Calculated properties

S atom adsorbed on the clean Cu(111) surface, surface coverage 1.14 /nm² / RPBE (remark: the same calculation in r2SCAN+rVV10 missed its lab check) / adsorption energy (negative if bound) -4.04 eV